First-principles data

Within GGA-PBEsol, BaAg2Br8 (I422) (+2% uniaxial strain along [110]) is found to have a lowest Γ-point phonon frequency excluding acoustic modes (imaginary reported as negative) of 34.39 cm-1.

Within r²SCAN, AlMnAgTe₃ (Cm) (remark: not the ground state) is found to have a lowest Γ-point phonon frequency excluding acoustic modes (imaginary reported as negative) of 32.95 cm-1.

In3AlAs3Sb (Pm) was studied in r²SCAN, where its lowest Γ-point phonon frequency excluding acoustic modes (imaginary reported as negative) equals 36.54 cm-1.

HfBi₂SrO₆ (R3) was studied in HSE, where its lowest Γ-point phonon frequency excluding acoustic modes (imaginary reported as negative) equals 73.55 cm-1.